Within TASK on r²SCAN geometries, bulk GaSb (F-43m) in which 3.12% of the antimony sites are occupied by silicon (impurity density 5.5×10²⁰ cm⁻³) (neutral dopants in a periodic supercell, lattice constants fixed at the undoped r2SCAN+rVV10 values, without SOC) (remark: not checked against measurements) is found to have a Fermi level below the valence band edge (undoped host with as many holes in rigid bands) of 0.272 eV and a density of states at the Fermi level (undoped host with as many holes in rigid bands) of 3.2e+21 per eV per cm³. GaSb:Si (F-43m, [Si] = 1.1×10²¹ cm⁻³, 6.25% of the Sb sublattice) (neutral dopants in a periodic supercell, lattice constants fixed at the undoped r2SCAN+rVV10 values, without SOC) was studied in r2SCAN (remark: not checked against measurements), where its Fermi level below the valence band edge (undoped host with as many holes in jellium) equals 0.385 eV. heavily In-doped Si3Ge (P-4m2) with 3.12% substitution on the Ge sublattice (3.8×10²⁰ cm⁻³) (long-range-ordered alloy, regularly spaced neutral dopants, constrained to the pristine r2SCAN cell, no SO coupling) was studied in LAK on r²SCAN geometries (remark: not checked against measurements), where its Fermi level below the valence band edge (undoped host with as many holes in rigid bands) equals 0.182 eV and its density of states at the Fermi level (undoped host with as many holes in rigid bands) equals 3.4e+21 per eV per cm³. 2H-stacked MoTe2 (P63/mmc) in which tantalum substitutes for 4.17% of the molybdenum atoms (impurity density 5.4×10²⁰ cm⁻³) (bulk layered structure, periodically repeated neutral impurities, r2SCAN+rVV10 lattice of the pure host, spin-orbit coupling not included) was studied in r²SCAN on r²SCAN+rVV10 geometries (remark: not checked against measurements; the sampled k-points may miss some valleys), where its Fermi level below the valence band edge (undoped host with as many holes in jellium) equals 0.138 eV.